Calculated properties

TiAl3 intermetallic (I4/mmm), Br_i, ground-state configuration, Br substitutes on the Al sublattice and kicks the Al atom out, 6 Al + 3 Ti nearest neighbours, Al atoms displaced from ideal positions by r²SCAN -> minimum Br-Al distance 2.48 Å, minimum Br-Ti distance 2.61 Å, Br–vacancy distance (vacancy on the nearest ideal Al site) 0.47 Å